When the point defect As$_{\mathrm{Ge}}$ (next to 1 Si and 3 Sn) in ordered Si$_{0.5}$Ge$_{0.25}$Sn$_{0.25}$ (#156) (1 in 8) is calculated with PET-MAD-S 1.6 (machine-learned potential), the ΔE$_{sub}$ is -0.15 eV.
We ran r2SCAN meta-GGA on the (100) surface of Y3Al2 (P42/mnm) (8.2 Å film) and found that its work function is 3.29 eV.
We ran r2SCAN meta-GGA on a neutral O vacancy (4-fold site) in Na2FeO4 (Cmcm) (28-atom cell) and found that its theoretical widest DOS gap near the Fermi level E$_{F}$ is 0.762 eV and its theoretical highest occupied to lowest unoccupied eigenvalue gap is 0.762 eV.
When a (11$\bar{2}$0) slab of R8 germanium (17.5 Å film, hydrogen-capped) is calculated with DFT-LDA (remark: doubtful: it includes the strain energy of another functional's geometry), the E$_{surf}$ with the bulk solid and H$_{2}$ molecules as reference states is 0.335 J m⁻².
We ran SevenNet-0 (machine-learned potential) on Ag5Cl3Br2 (Immm) and found that its volume is 23.4 A^3/atom.
When the point defect Pb$_{\mathrm{Al}}$ (next to 5 Al and 6 Cu) in AlCu (#2) (1 in 15) is calculated with DFT (PBE) (remark: doubtful: it includes the strain energy of another functional's geometry), the ΔE$_{sub}$ is 1.73 eV.
We ran rev-vdW-DF2 on a 2D sheet of trigonal iron thiogallate (1 layer) and found that its magnetization M is 0.54 μB/atom.
When a (001) slab of CrB-type strontium monosilicide (12.2 Å film) is calculated with r²SCAN+rVV10, the theoretical band gap is 0.00 eV.
When a (0001) slab of TiTa$_{2}$ (#164) (5.7 Å film) is calculated with DFT (PBE), the DOS within ~0.2 eV of E$_{F}$ is 1.360 states/eV per atom.
When a (010) slab of K$_{2}$NaAlAs$_{2}$ (#72) (22.7 Å film) is calculated with HSE06@PBE, the ionization potential is 2.40 eV.
When Cs$_{2}$SnBr$_{3}$Cl$_{3}$ (#42) is calculated with DFT-LDA, the formation energy per atom is -1.68 eV per atom.
We ran PET-OMat-S (machine-learned potential) on NiRu3Si8 (Pm-3m) and found that its volume is 14.8 A^3/atom.
We ran DFT (PBE) on a (101) slab of CoNiSi$_{4}$ (#123) (6.2 Å film) and found that its work function is 4.95 eV.
When a 2D sheet of ordered GaSe$_{0.5}$S$_{0.5}$ (#164) (1 layer) is calculated with PBE+D3(BJ), the cleavage energy E$_{cl}$ is 0.30 J m⁻².
We ran SevenNet-0 (machine-learned potential) on NaLiZn3Te4 (P-43m) and found that its ΔE$_{mix}$ vs. P$\bar{4}$3m Na$_{2}$Zn$_{3}$Te$_{4}$ and P$\bar{4}$3m Li$_{2}$Zn$_{3}$Te$_{4}$ is 20.89 meV per atom.
We ran DFT (PBEsol) on a (11$\bar{2}$0) slab of ordered Sn$_{0.25}$Si$_{0.75}$C (#156) (8.0 Å film) and found that its electron affinity is 4.73 eV.
We ran DFT (PBE) on Sc$_{2}$InGaN$_{4}$ (#139) (remark: doubtful: the gap is so narrow that the bands may be crossed or inverted) and found that its theoretical band gap is 0.14 eV.
When SnSiGe$_{2}$O$_{8}$ (#2) is calculated with MACE-MPA-0+D3(BJ) (machine-learned potential), the shear modulus (VRH average) is 131.9 GPa, the Young's modulus E in the Hill approximation is 337.8 GPa, the maximum zone-centre phonon frequency ω$_{max}$ of the modelled cell is 768.8 1/cm, the ν$_{VRH}$ is 0.281, the polycrystalline longitudinal elastic wave velocity v$_{l}$ is 8.213 km/s and the transverse elastic wave velocity in the polycrystal is 4.534 km/s.
When Ti2SnO6 (C222) is calculated with DFT (PBEsol), the calculated density is 2.740 g/cc, the mean nearest-neighbour (NN) spacing is 1.818 Å, the unit cell dimension a is 5.742 Å, the unit-cell parameter b is 10.24 Å, the unit cell dimension c is 6.396 Å and the avg. distance from Ti to its 4 NNs is 1.805 Å.
When the point defect v$_{\mathrm{S}}$ (q = 0) (site 3 of 3) in a sheet of SnPt$_{2}$S$_{3}$Se$_{3}$ (27-atom cell) is calculated with DFT (PBE) (remark: doubtful), the ionization potential is 4.70 eV.
When a (001)-oriented film of Ni$_{2}$Cu$_{3}$ (about 12 Å thick ({110} on the underlying cubic axes), with Rh for the outermost Cu) is calculated with vdW-DF-C09, the work function is 4.97 eV.
We ran r2SCAN meta-GGA on the point defect Ge$_{\mathrm{Al}}$ (site 1 of 3) in LiCu$_{3}$Al$_{4}$O$_{8}$ (#5) (1 in 8) (remark: doubtful: it includes the strain energy of another functional's geometry) and found that its ΔE$_{sub}$ is 5.80 eV.
When a (001) slab of FeB-type titanium monosilicide (10.0 Å film) is calculated with DFT-LDA, the DOS within ~0.2 eV of E$_{F}$ is 0.814 states/eV per atom.
When Na$_{4}$HF$_{3}$ (#221) is calculated with rev-vdW-DF2, the Debye characteristic temperature from elastic data is 488.5 K.
When the point defect v$_{\mathrm{Ge}}$ (q = 0) (site 1 of 9) in ordered Ge$_{0.9}$Si$_{0.1}$ (#8) (30-atom cell) is calculated with r2SCAN meta-GGA, the average nearest-neighbor outward relaxation at the defect site is -0.323 Å and the maximum atomic displacement in the host lattice is 0.435 Å.
When a (11$\bar{2}$0) slab of cadmium selenide (#194) (10.2 Å film) is calculated with PBEsol+D3(BJ) (remark: doubtful: it includes the strain energy of another functional's geometry), the surface energy per unit area is 0.87 J m⁻².
We ran DFT-LDA on the (0001) surface of β-Si3N4 (P63/m) (4.3 Å film) and found that its mean nearest-neighbour (NN) spacing is 1.658 Å, its film thickness t from the outermost nuclear positions is 3.576 Å and its smallest interatomic separation is 1.602 Å.
When a neutral N interstitial in NiB (Cmcm) (24-atom cell, B-rich) is calculated with DFT-LDA (remark: doubtful: it includes the strain energy of another functional's geometry), the E$_{f}$ is 3.37 eV.
When ordered Mg$_{0.5}$Cd$_{0.5}$F$_{2}$ (#65) is calculated with HSE06@PBE, the theoretical band gap is 6.25 eV.
We ran HSE06 hybrid DFT on the point defect S$_{\mathrm{Br}}$ (1-fold site) in titanium tetrabromide (#15) (12.5% S) and found that its theoretical highest occupied to lowest unoccupied eigenvalue gap is 1.072 eV, its M$_{tot}$ per cell is 1 μB and its maximum local spin moment is 0.317 μB.
When HfGeSi$_{4}$N$_{8}$ (#6) is calculated with MACE-MPA-0 (machine-learned potential), the transverse elastic wave velocity in the polycrystal is 3.738 km/s and the Debye characteristic temperature from elastic data is 548.0 K.
We ran HSE06@PBE on the (001) surface of Ta3N5 (Cmcm) (15.4 Å film) and found that its theoretical band gap is 2.41 eV.